Simulation summary

Formula, Symmetry, System, Method, Remark, Result
low-density a-InGaZnO₄ model with ρ = 5.53 g·cm⁻³, -, "O atom (neighbours Ga at 1.82 Å (which has 4 O), Zn at 1.96 Å (4 O), In at 2.05 Å (5 O)), melt-quench model no. 2, without defects", HSE06 ΔSCF on r²SCAN geometries, not checked against measurements; a learned potential made the glass, "E_B(O 1s) − ⟨E_B(O 1s, defect-free film)⟩ 0.22 eV"
"N-doped amorphous Ga-Zn-O (one N_O, Ga:Zn = 1:2)", -, "n-type limit (E_F at the CBM), chemical potentials set by ½N₂ and ½O₂, original first shell of the O site: Ga at 1.89 Å, Zn at 1.96, 2.01 and 2.02 Å", r2SCAN, "a learned potential made the glass; not checked against measurements, and a related check on crystals missed; one site in one model", formation energy in charge state +1 5.25 eV; formation energy in charge state -1 4.06 eV
monoclinic P21/c Hf₀.₅Zr₀.₅O₂ doped with 12.5% Sn on the cation sites, -, "stress-free, Hf₁₄Zr₁₄Sn₄O₆₄ SQS supercell, one configuration", r2SCAN, not checked against measurements, ΔE relative to the polar Pca2_1 phase -44.4 meV per formula unit
polar orthorhombic (Pca21) Hf₀.₅Zr₀.₅O₂ with Al on 12.5% of the cation sites and Nb on 12.5% of the cation sites, -, "fully relaxed (zero stress), one Hf₁₂Zr₁₂Al₄Nb₄O₆₄ SQS realization, single ferroelectric domain, Voigt axes 1 ∥ long lattice vector and 3 ∥ P counted from fluorite", r²SCAN+rVV10, not checked against measurements, second-order elastic constant C11 230 GPa; second-order elastic constant C22 363 GPa; second-order elastic constant C33 350 GPa; second-order elastic constant C23 116 GPa; second-order elastic constant C13 46 GPa; second-order elastic constant C12 87 GPa
hydrogen-passivated Si(111) surface with one H per outermost Si atom, -, "O atom (in Cl2HMoO2; bonded to Mo, and to 2 Si of the surface) of reacted MoO2Cl2 (split into Cl2MoO (on H and Si) and O (on Si)), areal coverage of 0.87 per square nanometer", HSE06 ΔSCF on r²SCAN+rVV10 geometries, "its lab check passed, but had no case like this; other products may be lower", BE(O 1s) relative to E_vac of the surface prior to adsorption (single-line experimental calibration) 536.50 eV
gaseous n-C6H14, -, name: hexane, ωB97X-D3(BJ), -, Hirshfeld charge on each CH₃ group 0.00 e; Hirshfeld charge on each CH₂ group 0.00 e
β-trisilicon tetranitride, -, "substitutional As on the Si site, total spin moment of 0 μB in the +1 charge state and 1 μB in the 0 charge state", HSE06, one charge is never the lowest (negative U); such energies were too low in their lab check, "vertical luminescence energy for conduction-band electron capture, initial defect charge +1 0.72 eV; vertical absorption energy for exciting an electron from the defect at charge 0 to the conduction band 3.70 eV; vertical emission energy for recombination of a valence band hole with the defect in charge state 0 2.06 eV; optical ionization energy (vertical) for hole detrapping from charge +1 5.05 eV"
monoclinic-phase HfO₂(001) capacitor with Ti₃AlC(001) electrodes, -, "model's only Hf atom bonded to four O, one Al and one Ti in the monoclinic HfO2(001) in a stack", PBEsol on r²SCAN geometries, atoms' shifts narrowly missed their lab check; one small model of the interface; the stack's own moments are left out; the shift's zero is unsure by a few tenths of an eV; the frozen core made Hf's shifts 21% too large in test molecules, initial-state Hf 4f binding-energy shift (relative to the mean line 3 to 5.5 Å from the metal in the monoclinic HfO2(001)) -0.10 eV
C₂H₄* → CH₂CH* + H* on the Si/Ti-terminated C54-TiSi₂(131) surface (lattice parameters a < b < c), -, -, optB88-vdW//rev-vdW-DF2, not checked against measurements, reaction energy for separately adsorbed reactants and products 0.01 eV
"slab model of the tetragonal Hf₀.₅Zr₀.₅O₂ (110) surface (P42/nmc, free-standing, 8 cation layers)", -, "indices based on a 3.6 × 3.6 × 5.2 Å unit cell, alternating Hf/Zr layers, 2 substitution(s) of 2 F for one O per 26 Å² on each side", LDA on r²SCAN+rVV10 geometries, not checked against measurements, E(parent bulk) − E(monoclinic P21/c bulk) 84.7 meV per cation
gas-phase ion-pair formation e⁻ + SnMeF → SnMe⁺ + F⁻ + e⁻, -, -, B2GP-PLYP-D3(BJ)//ωB97X-D3(BJ), not checked against measurements, reaction threshold energy from thermochemistry at 0 K 8.43 eV
(101) face of alpha-cristobalite SiO₂ carrying 4.9 hydroxyls per square nanometre as single silanols, -, "Cl atom (bonded to Hf; accepting an H bond from O; Cl-Hf 2.37 Å; one of 2 alike) of intact adsorbed HfCl4, areal coverage of 0.61 per square nanometer", HSE06 ΔSCF on r²SCAN+rVV10 geometries, not checked against measurements, Cl 2p3/2 core-level shift with respect to Hf-bound Cl in gaseous HfCl₄ -1.31 eV
"hydroxylated monoclinic ZrO2(-111), with 4.5 bridging OH per nm²", -, "reaction HfCp2Cl2 → Hf(C5H5)2Cl* + Cl* (HfCp2Cl2 = dichlorobis(cyclopentadienyl)hafnium), 1.33 nm² cell, gas at 10 Pa", transition-state theory on rev-vdW-DF2//r²SCAN+rVV10, this method missed its lab check on sticking probabilities; includes a rearrangement of the surface, "Arrhenius activation energy at 250 °C, relative to the adsorbed state 0.18 eV; common logarithm of the forward reaction rate coefficient (per second, from the adsorbed state) at 250 °C 10.5; log10 of the forward turnover frequency in s⁻¹ at 250 °C, neglecting the reverse reaction 4.1"
the gas-phase dissociative electron attachment e⁻ + AsCl2(NEtMe) → AsCl2⁻ + NEtMe, -, -, ωB97M-V//ωB97X-D3(BJ), not checked against measurements; a ground state's spin is unsure, reaction threshold energy from thermochemistry at 0 K 0.76 eV
"Ta(NH)Cl₂* → TaCl₂* + NH* on TaN(10-11) (ε phase, N-term.)", -, -, optB88-vdW//rev-vdW-DF2, this method puts whole depositions too far uphill, reaction energy for separately adsorbed reactants and products 0.46 eV
lone Mo adatom on an Si-doped Mo(110) surface (1/4 of top-layer sites substituted), -, -, transition-state theory on RPBE with r²SCAN+rVV10's prefactor, "not checked against measurements; the added element's arrangement is assumed; the prefactor is assumed, and may be tenfold off", exchange rate per path with a surface atom at 25 °C 0.59 s⁻¹; exchange rate per path with a surface atom at 100 °C 220 s⁻¹; exchange rate per path with a surface atom at 250 °C 190000 s⁻¹; exchange rate per path with a surface atom at 400 °C 8e+06 s⁻¹
monoclinic hafnium(IV) oxide, -, "N–N complex (Nᵢ–Nᵢ), charge -2, on the O site with 3 Hf at 2.04 to 2.14 Å, atom: N with 1 N at 1.24 Å and 4 Hf at 2.30 to 2.43 Å, part of the defect", HSE06 ΔSCF on r²SCAN geometries, such values missed their lab check, N 1s core-level shift with respect to N_O in the -1 charge state 2.77 eV
gaseous HfH3⁻, -, "singlet, anion of: hafnium trihydride", ωB97X-D3(BJ), a ground state's spin is unsure, Hirshfeld charge q(Hf) -0.22 e; Hirshfeld charge q(H) per atom -0.26 e
the gas-phase dissociative electron attachment e⁻ + CF3CH2OCF2CHF2 → CF3CH2OCF2 + CHF2⁻, -, "parent molecule: 1,1,2,2-tetrafluoroethyl 2,2,2-trifluoroethyl ether", ωB97M-V//ωB97X-D3(BJ), not checked against measurements, reaction threshold energy from thermochemistry at 0 K 3.32 eV
amorphous In-Ga-Zn oxide (In:Ga:Zn = 2:1:2), -, "Zn atom (bonded to 5 O at 1.96 to 2.22 Å), defect-free, quenched sample 2", r2SCAN, such values missed their lab check; a learned potential made the glass, ⁶⁷Zn NQCC (C_Q) 14.5 MHz; asymmetry parameter η of the electric field gradient tensor 0.48
polar orthorhombic (Pca21) ZrO2 with Ge on 6.25% of the cation sites, -, "(111) film at +2% biaxial strain, one quasi-random Zr30Ge2O64 cell, uniform polarization reversal through the tetragonal structure", r²SCAN+rVV10, this method missed its lab check; the polar phase is strongly distorted; the path passes a structure below both polar states; the tetragonal structure is distorted; real films switch at far lower fields, "intrinsic E_c from the steepest slope of the path (forward) 9.0 MV/cm; intrinsic switching field from the maximum slope of the energy path, backward 6.4 MV/cm"
"V_O near the SiO₂/Si₀.₇₅Ge₀.₂₅(001) interface, Si₀.₇₅Ge₀.₂₅ strained to Si", -, "0.1 Å into the amorphous SiO2 from interface 1, total charge 0, reaction: Si-Si + H2 → Si-H + H-Si", HISS + transition-state theory with a kT/h prefactor, one path at one site in one model; not checked against measurements, "order of magnitude, log10(k/s⁻¹), of the forward rate with zero-point vibrational energy correction at 125 °C -16.0; order of magnitude, log10(k/s⁻¹), of the forward rate with zero-point vibrational energy correction at 400 °C -3.9; decadic logarithm of the ZPVE-corrected rate constant of the reverse reaction in s⁻¹ at 125 °C -24.6; decadic logarithm of the ZPVE-corrected rate constant of the reverse reaction in s⁻¹ at 400 °C -9.0"
amorphous TiO₂ surface with an OH density of 4.1 nm⁻², -, "reaction [C2H5O]* + HfCl4 → Cl* + [C2H5O]HfCl3 at a full inhibitor layer of ethanol (bound by EtOH + OH* → C2H5O* + H2O; 4.1 per nm²), less one molecule per cell,, 1.46 nm² surface unit cell", r²SCAN+rVV10, not checked against measurements; one patch of a glass that a learned potential made, "reaction energy to the fully separated products, referenced to the separated reactants -0.09 eV"
"Pca2_1 Hf₀.₅Zr₀.₅O₂:(La,Si) with 6.25% La and 3.12% Si on the cation sublattice and 1.56% charge-compensating V_O on the O sublattice", -, "fully relaxed (zero stress), one Zr₁₅Hf₁₄La₂SiO₆₃ SQS realization, single ferroelectric domain, Voigt axes 1 ∥ long lattice vector and 3 ∥ P counted from fluorite", r²SCAN+rVV10, not checked against measurements, "piezoelectric coefficient d33 -2.0 pm/V; piezoelectric coefficient d31 -0.9 pm/V; piezoelectric coefficient d32 -2.6 pm/V; piezoelectric coefficient d15 0.8 pm/V; piezoelectric coefficient d24 9.7 pm/V; effective thin-film piezoelectric constant d33,f, clamped in plane, along c -3.29 pm/V"
V_O with added H near the a-Al₂O₃/a-SiO₂ interface, -, at a depth of 0.6 Å in amorphous Al₂O₃ from interface 1, HSE06, one site in one model; the glass itself may hold the carrier; includes a wider rearrangement of the stack; this method missed its lab check, thermodynamic transition level ε(+1/-1) relative to the valence band maximum of amorphous Al₂O₃ 4.80 eV
amorphous Si4O5N2, -, "reaction Si-N + HF → Si-F + H-N of one molecule with one Si-N bond, at one 1.62 Å bond picked for a low transition state, with the attacked Si bonded to 3 N and 1 O, and the leaving N to 2 Si at an angle of 142° to the bond", r²SCAN+rVV10, a learned potential made the glass, ΔE_ZPE (free gas + empty glass → pre-reactive complex) 0.07 eV
amorphous In-Ga-Zn-O (In:Ga:Zn = 5:1:3), -, "In atom (bonded to 6 O; 3.71 Å from the defect) at an O vacancy holding two H (charge +2; as one H on metal and a hydroxyl; the missing O was bonded to 3 In and 1 Zn; nearest metals In at 2.1 Å, In at 2.1 Å, In at 2.6 Å, Zn at 2.7 Å and In at 3.6 Å)", HSE06 on r²SCAN geometries, "such values missed their lab check, which had only other elements; a learned potential made the glass; includes a lasting rearrangement of the glass", ¹¹⁵In quadrupolar coupling constant C_Q 108 MHz
a shorted capacitor of tetragonal (P4mm) PbTiO3 (001) between Rh-ended RhAl(001) electrodes, -, "16 cation planes thick, ending in TiO2 below and PbO above, CsCl-type RhAl strained to fit the film, abrupt single-domain model, polarized away from the top interface, planes counted from the interface that the polarization points away from", r²SCAN+rVV10, not checked against measurements; the electrode is strained by up to 7.8%, average Bader charge of the cations in cation plane 13 1.43 e; average Bader charge of the cations in cation plane 14 2.29 e; average Bader charge of the cations in cation plane 15 1.43 e; average Bader charge of the cations in cation plane 16 2.04 e
alpha-gallium sesquioxide, "R-3c, No. 167", substitutional W on the Ga site, r²SCAN with HSE06 band edges, -, zero-phonon line (ZPL) for hole capture at q = +2 2.86 eV; E_rel (h⁺ capture at q = +2) 1.09 eV; mean phonon energy E_ph for capture of a hole by the +2 charge state 78 meV; lower-bound Huang-Rhys factor for capture of a hole by the defect with charge +2 14.0; classical barrier for nonradiative hole capture in charge state +2 0.72 eV; PL band width W(300 K) for hole capture by the +2 state 0.72 eV
amorphous In-Ga-Zn-O (In:Ga:Zn = 10:1:1), -, "O atom (bonded to 3 In and 1 Ga at 1.84 to 2.33 Å), melt-quench model no. 1, without defects", LAK on r²SCAN geometries, such values missed their lab check; a learned potential made the glass, C_Q (e²qQ/h) of ¹⁷O 2.23 MHz
bixbyite diindium trioxide, -, "substitutional S on the O site, N_defect = 1E+20 cm-3, zero defect charge", HSE06 (partly with r²SCAN force constants) + T-matrix and Boltzmann transport, the same calculation in r2SCAN missed its lab check, avg. phonon-defect relaxation rate 1/τ_def (f = 0.5 THz) 0.021 ns⁻¹; avg. phonon-defect relaxation rate 1/τ_def (f = 1 THz) 0.33 ns⁻¹; avg. phonon-defect relaxation rate 1/τ_def (f = 1.5 THz) 1.9 ns⁻¹; avg. phonon-defect relaxation rate 1/τ_def (f = 2 THz) 9.1 ns⁻¹; avg. phonon-defect relaxation rate 1/τ_def (f = 3 THz) 55 ns⁻¹; avg. phonon-defect relaxation rate 1/τ_def (f = 4 THz) 58 ns⁻¹
SrF₂(111) surface, -, "reaction Sr(CH3)* + F* + CH4(g) → Sr(CH3)2* + HF(g) at a top Sr atom (originally bonded to 7 F), surface unit cell of 1.29 nm²", RPBE//r²SCAN+rVV10, not checked against measurements, reaction energy of the ligand uptake step 3.25 eV